Simulation summary

Li2TaNbO6 in R3 was studied in GGA-PBE (remark: doubtful: it includes the strain energy of another functional's geometry), where its energy of mixing ΔE_mix (reference states: LiTaO₃ and LiNbO₃, both in space group R3c) equals 2.853 meV per atom.
Within GGA-PBEsol, Li4Ta3NbO12 in R3 is found to have an energy of mixing ΔE_mix (reference states: LiTaO₃ and LiNbO₃, both in space group R3c) of 1.301 meV per atom.